First-principles data

* an adlayer of NO on Si-terminated hexagonal MoSi2(10-11), 1.07 nm² cell: rev-vdW-DF2 (remark: the surface itself rearranges; at best metastable in rev-vdW-DF2) φ (coverage 9.4 nm⁻²) 6.42 eV, average Bader charge per adsorbate at a coverage of 9.4 nm⁻² -1.77 e
* gas-phase reaction B(OiPr)3 + H2S → B(OiPr)2(SH) + iPrOH: PBE0-D3(BJ) (remark: not checked against measurements; the barrier from the reactants' complex may be much higher) Δ‡H (one step, 298 K, from separated reactants) 100.7 kJ mol⁻¹, entropy of the transition state relative to the separated reactants at 298 K and 1 bar, single step -153 J/(mol K)
* gaseous Pd(acac)⁻, singlet, anion of: (acetylacetonato)palladium: ωB97M-V//ωB97X-D3(BJ) ΔE(singlet → triplet) excluding zero-point energy 0.46 eV
* NH2/NH-terminated β-Si3N4(0001) (6.0 NH2/nm², 6.0 NH/nm²), etch step (*N)2(*NH)Si(SH) + HF(g) + H2O(g) → (*N)2(*NH)SiF + H2O(g) + H2S(g) (HF replacing SH, with H2O as the proton's relay), 1.50 nm² cell: transition-state theory on r2SCAN+rVV10 (remark: this method missed its lab check on barriers; a barrierless path may exist; a higher saddle may lie on the way; a lower adsorbed state, with the proton already passed, may exist) base-10 logarithm of the first-order rate constant in s⁻¹ for reaction of the adsorbed reactant at 25 °C -15.7, base-10 logarithm of the first-order rate constant in s⁻¹ for reaction of the adsorbed reactant at 250 °C -3.6, base-10 logarithm of the first-order rate constant in s⁻¹ for reaction of the adsorbed reactant at 600 °C 2.8
* bare Mo(110), inhibitor layer of acetic acid (bound by AcOH → C2H3O* + O* + ½ H2), 1.54 nm² cell: r2SCAN+rVV10 (remark: this method missed its lab check on layers' densities and losses; the first product reacted further) full-layer coverage, until sites run out or further molecules gain over 1.7 eV less than the first 3.9 molecules per nm²
* bilayer of H-WSTe (S-W-Te from the bottom) on MoSe2 sliding from AbA BaB to AbA CbC stacking, sites lettered from the bottom, anions in capitals, strained to a common lattice: rev-vdW-DF2 (remark: not checked against measurements; sensitive to the choice of valence shells) E_b per unit area between layers stacked AbA BaB 22.42 meV/Å², activation barrier E_a for lateral sliding from the AbA BaB stacking order 20.35 meV per unit cell, sliding barrier per area (initial stacking AbA BaB) 2.132 meV/Å², barrier to interlayer slip out of AbA CbC stacking 9.81 meV per unit cell, interlayer τ_max (sliding from AbA BaB) 486 MPa
* InGaZnO4 (space group P2/m, no. 10), aluminum replacing gallium complexed with a missing zinc atom (Al(Ga)–V(Zn)), Ga and Zn ordered in rows, charge -2, atom: Al with 5 O at 1.76 to 2.10 Å, part of the defect: PBEsol ΔSCF on r2SCAN geometries (remark: such values missed their lab check, which had only other elements) Al 2p binding energy minus that of aluminum substituting for gallium in charge state 0 -0.80 eV
* N atom adsorbed on the clean W(110) surface, coverage 0.88 per nm²: RPBE shortest adsorbate–surface N–W distance 1.97 Å
* vacancy-compensated Ca-doped ZrO2 in the antipolar Pbca structure, 6.25% Ca on cation sites, 3.12% V_O on O sites, stress-free, one quasi-random Zr30Ca2O62 cell: r2SCAN+rVV10 ECN(Ca) 5.8, d_mean(Ca), bond length 2.315 Å, ECN(Zr) 6.6, d_mean(Zr), bond length 2.142 Å, ECN(O) 3.4, d_mean(O), bond length 2.145 Å
* hydroxylated rutile SnO2(110), with 4.7 terminal OH and 4.7 bridging OH per nm², reaction (O)2Sn(NMe2)2* + H2O → (O)2Sn(NMe2)(OH)* + HNMe2 (co-reactant's ligand exchange; following O-H* + Sn(NMe2)4 → O-Sn(NMe2)3* + HNMe2 and then O-H* + O-Sn(NMe2)3* → (O)2Sn(NMe2)2* + HNMe2; the grafted Sn is bonded to two O of the surface), 1.29 nm² cell: transition-state theory on r2SCAN+rVV10 (remark: this method missed its lab check on barriers; a lower path may exist; sensitive to the slab's thickness; the products lie above the transition state; the starting fragment isn't quite the equation's) log10 of the reaction rate per free site in s⁻¹ from the gas at 1 Torr and 200 °C 4.8, log10 of the reaction rate per free site in s⁻¹ from the gas at 1 Torr and 300 °C 4.2, log10 of the reaction rate per free site in s⁻¹ from the gas at 1 Torr and 400 °C 3.8, log₁₀ of the first-order rate constant for reaction from the adsorbed state, in s⁻¹, at 100 °C 6.4, log₁₀ of the first-order rate constant for reaction from the adsorbed state, in s⁻¹, at 200 °C 7.8, log₁₀ of the first-order rate constant for reaction from the adsorbed state, in s⁻¹, at 300 °C 8.7
* Ta (space group Im-3m, no. 229), vacancy-mediated cobalt diffusion, on Ta's site, paired with a vacancy of Ta: optB86b-vdW on r2SCAN geometries Co magnetic moment in the lowest-energy configuration 0.0 μ_B
* an isolated pair of neutral Na and Hg atoms, lowest electronic state found, relative to the separate atoms: scalar-relativistic CCSD(T) (remark: not checked against measurements) interaction potential at an internuclear distance of 2 Å 2.709 eV, interaction potential at an internuclear distance of 2.2 Å 1.352 eV, interaction potential at an internuclear distance of 2.4 Å 0.645 eV, interaction potential at an internuclear distance of 2.6 Å 0.280 eV, interaction potential at an internuclear distance of 2.8 Å 0.096 eV, interaction potential at an internuclear distance of 3 Å 0.008 eV
* CHCHCHC adsorbate on the Al/Ni-terminated NiAl(110) facet: r2SCAN+rVV10//rev-vdW-DF2 (remark: the same calculation in rev-vdW-DF2 missed its lab check) ΔE_form (ref. CH4(g) and H2(g)) 5.76 eV
* reaction Mo(HN(CH3)2)(N(CH3)2)2(NH)* → Mo(N(CH3)2)2(NH)* + HN(CH3)2* on Mo/N-terminated β-Mo2N(001): rev-vdW-DF2 (remark: this method puts whole depositions too far uphill) ΔE_rxn (species adsorbed separately) -0.30 eV
* amorphous In-Ga-Zn-O (In:Ga:Zn = 2:1:1), H on metal at an O vacancy holding one H (charge +1): r2SCAN meta-GGA (remark: such values missed their lab check, which had only other elements; a learned potential made the glass; some sites include a lasting rearrangement of the glass) size of the quadrupole coupling C_Q of ²H (mean over the 4 sites where it's bonded to 2 In and 1 Zn) 0.030 MHz, size of the quadrupole coupling C_Q of ²H (mean over the 3 sites where it's bonded to 1 In and 1 Ga) 0.063 MHz
* amorphous In-Ga-Zn oxide (In:Ga:Zn = 1:4:1), O atom (neighbours Ga at 1.87 Å (which has 4 O), Zn at 2.01 Å (4 O), Ga at 2.26 Å (5 O), In at 2.36 Å (5 O); H at 2.28 Å; 2.28 Å from the defect) at interstitial H (charge 0; as H on metal; nearest metals Zn at 1.7 Å, Zn at 1.8 Å, Ga at 2.9 Å, Ga at 3.0 Å and In at 3.1 Å): LAK on r2SCAN geometries (remark: a learned potential made the glass; the structure isn't a minimum in HSE06; this form is never the stable one in HSE06) ¹⁷O a_iso -57.0 MHz, ¹⁷O hyperfine principal value (smallest in magnitude) -32.0 MHz, ¹⁷O hyperfine tensor eigenvalue of second-largest magnitude -32.0 MHz, ¹⁷O hyperfine coupling A_zz (largest-magnitude principal value) -107 MHz
* half-Heusler MgPdSb: r2SCAN + spin-orbit coupling (remark: not checked against measurements) electron-phonon coupling parameter 0.362, λ_tr 0.357, ω_ln (log-averaged phonon frequency) 13.3 meV
* CH2CHCH2* dissociation to CH2CHCH* + H* at the (111) surface of rhodium: rev-vdW-DF2 (remark: not checked against measurements) ΔE_rxn (species adsorbed separately) 0.06 eV
* hydrogen interstitial close to the amorphous Hf0.5Zr0.5O2/amorphous SiO2 interface, 4.5 Å into the amorphous Hf0.5Zr0.5O2 from interface 1, bonded to 1 O at charge +2, bonded to 1 Hf + 1 Zr at charge -2: TASK (remark: one site in one model; the glass itself may hold the carrier; its depth differs with its charge; the same calculation in HSE06 missed its lab check) (-1/-2) charge transition level above the VBM of amorphous Hf0.5Zr0.5O2 4.56 eV
* CHCC(O)CHC_ads on iridium (211): optB88-vdW//rev-vdW-DF2 (remark: the same calculation in rev-vdW-DF2 missed its lab check) formation energy taking CH4(g), H2O(g) and H2(g) as reference states 5.44 eV
* pristine Mo(110) compared to a-SiO2 with a surface OH density of 4.1 per nm², initial uptake of MoCl5 after the inhibitor trichloro(propyl)silane (100 Pa; a layer with a one-molecule gap in each cell wherever it stays), precursor at 10 Pa: transition-state theory on r2SCAN+rVV10 (no better than guessing on published processes) (remark: this method missed its lab check on sticking probabilities; first steps on ideal surfaces, not a film's selectivity; one patch of a glass that a learned potential made; the slab has a lower form; this approach missed its lab check on selectivity; uptake on Mo(110) may be too high; uptake on SiO2 may be too low) log10 of the Mo(110)/SiO2 uptake rate ratio at 250 °C 1.0, log10 of the Mo(110)/SiO2 uptake rate ratio at 400 °C 1.8
* transition state in the aqueous oxidation of the Ge-Si bond of GeH2(SiH3)-SiH3 (a cluster model of SiGe) by H2SO5, 3 further explicit waters, etchant at 1 mol/L, its parts already together, one-step oxidation; at this point: Ge-O forms, Si-O forms, Ge-Si breaks, O-O breaks and 2 H transfers: B3LYP-D4/C-PCM internuclear distance of the scissile Ge–Si bond to the leaving group 2.498 Å, imag. freq. (abs. value) 576 cm⁻¹, r(Ge–O, forming) 2.699 Å, ∠(incoming group···central atom–leaving group) 46 deg
* Sc/Ta co-substituted Pca2₁ ZrO2 (Sc on 3.12% of cation sites, Ta on 3.12% of cation sites), stress-free, one quasi-random Zr30ScTaO64 cell, uniform polarization reversal through the tetragonal structure: DFT (PBEsol) (remark: the same calculation in r2SCAN+rVV10 missed its lab check; real films switch at far lower fields) intrinsic E_c from the steepest slope of the path (forward) 10.8 MV/cm, E_c (intrinsic, max. path slope, backward) 10.9 MV/cm
* sphalerite ZnTe, hydrogen diffusing interstitially, path: the lowest for long-range travel, charge -1: HSE06 hybrid DFT (remark: not checked against measurements) barrier height for migration 0.95 eV
* BSG oxide with a 4:15 B-to-Si atomic ratio (simulation cell Si30B8O72), reaction Si-O + HF → Si-F + H-O of one molecule with one Si-O bond, at one 1.63 Å bond picked for a low transition state, with the attacked Si bonded to 4 O, and the leaving O to 2 Si at an angle of 133° to the bond: r2SCAN+rVV10 (remark: this method missed its lab check on reaction energies; the glass is a bond-switching model) reaction free energy (25 °C, 1 bar of each gas) 0.33 eV, reaction free energy (400 °C, 1 bar of each gas) 0.88 eV, reaction free energy (900 °C, 1 bar of each gas) 1.59 eV
* gas-phase dissociative electron attachment e⁻ + SnMe2(NH2)2 → SnMe(NH2)2 + CH3⁻: ωB97M-V//ωB97X-D3(BJ) (remark: not checked against measurements) minimum energy thermochemically required for the reaction at 0 K 2.80 eV
* bare Cu(111), reaction MoCl5 → MoCl4* + Cl* at a full inhibitor layer of ethanol (bound by EtOH → C2H5O* + ½ H2; 4.7 per nm²), 1.48 nm² cell: r2SCAN+rVV10 (remark: not checked against measurements; an unconfirmed saddle; the inhibitors move aside, over an unknown barrier) ΔE‡ relative to the separated reactants -2.84 eV, E_a from the adsorbed state 0.46 eV, transition-state destabilization by the inhibitor (positive if raised), inhibited minus uninhibited surface at their respective best sites 0.73 eV
* AlN(0001), with NH2 on three in four of the top Al atoms and NH3 on the rest, surface N atom (bonded to 2 H, and to Si of the adsorbate; donating an H bond to N; 3.0 Å above the adsorbate-free surface's top heavy atom) beside reacted SiCl4 (split into Cl3H2NSi (with NH2 from the slab, with no bond to the surface) and Cl (on Al)), coverage 1.00 per nm²: PBEsol ΔSCF on r2SCAN+rVV10 geometries (remark: its lab check passed, but had no case like this; the slab has an unscreened polarization field; the slab's own field lowers the top's lines by roughly 0.55 eV against the substrate's; other products may be lower) N 1s core-electron binding energy (CEBE) from the adsorbate-free substrate's vacuum level on a scale anchored to one measured line 403.01 eV, N 1s core-level shift with respect to the substrate line 2.17 eV
* loss of a neutral H atom from gaseous SeH⁻ to give Se⁻: ωB97M-V//ωB97X-D3(BJ) (remark: not checked against measurements) 0 K dissociation energy 3.28 eV
* bare TiN(100), reaction GaCl3 → GaCl2* + Cl*, 1.16 nm² cell: optB88-vdW//r2SCAN+rVV10 (remark: r2SCAN+rVV10 missed its lab check on barriers; a higher saddle may lie on the way; other bonds change too; the adsorbed molecule has a nearly broken bond; the saddle may be that of another motion) E_a from the adsorbed state 0.50 eV
* atomic boron incorporated interstitially just below the (111)-oriented Al surface, 2.0 B atoms/nm², most stable site up to 2.15 Å deep: BEEF-vdW on rescaled rev-vdW-DF2 geometries (remark: the same calculation in rev-vdW-DF2 missed its lab check on pure metals) boron absorption energy (gas reference: BH3 minus 3/2 H2, negative for exothermic uptake) 0.28 eV
* single gas-phase pair of neutral H and Se atoms, lowest electronic state found, spin-unrestricted: scalar-relativistic r2SCAN number of unpaired electrons (n_α − n_β) at r = 0.6 Å 1, number of unpaired electrons (n_α − n_β) at r = 0.7 Å 1, number of unpaired electrons (n_α − n_β) at r = 0.8 Å 1, number of unpaired electrons (n_α − n_β) at r = 0.9 Å 1, number of unpaired electrons (n_α − n_β) at r = 1 Å 1, number of unpaired electrons (n_α − n_β) at r = 1.1 Å 1